## CH3F2NOS [P-1], P = 0.5 GPa
DFT (LDA) results
calculated Eg: 5.06 eV

## W3Se4Te2 [P3m1], P = 3 GPa
HSE06+D3(BJ) results
calculated Eg: 1.21 eV

## Ta2Co [I4/mcm], +2% biaxial strain parallel to (110)
DFT-r2SCAN results
calculated Eg: 0.00 eV
lab value: unstrained Ta2Co (C16, I4/mcm): band gap 0 eV (a metal, no gap)

## BaSrZr2O6 [R3m]
DFT-HSE06 results
calculated Eg: 4.89 eV

## ScNiO3 [Pnma], spin-paired calculation
TASK results
calculated Eg: 0.00 eV

## Ru4ZnGa5 [P4/mmm]
AM05 results
calculated Eg: 0.00 eV

## Ba3As2S8 [P-3m1]
DFT-HSE06 results
calculated Eg: 2.31 eV

## AgAuCl4 [C2/m]
MS1 results
calculated Eg: 0.99 eV

## SbPS [P4/nmm], lattice fixed to that of SbPSe
HSE06+D3(BJ) results
calculated Eg: 0.00 eV

## CoCu5Al [I4mm]
DFT-PBEsol results
calculated Eg: 0.00 eV

## LaAuSeSO8 [P3m1]
SCAN results
calculated Eg: 1.72 eV

## SmAg2Ge2 [I4/mmm]
DFT-r2SCAN results
calculated Eg: 0.00 eV

## Rb2Pb2AsP [R3m]
vdW-DF2 results
calculated Eg: 0.47 eV

## BaHgP [P63/mmc]
DFT-PBEsol results
calculated Eg: 0.00 eV

## Cd4ZnSe5 [R-3m]
BEEF-vdW results
calculated Eg: 0.00 eV

## PAt3 [R-3], +1.5% biaxial strain parallel to (0001)
HSE06+D3(BJ) results
calculated Eg: 2.16 eV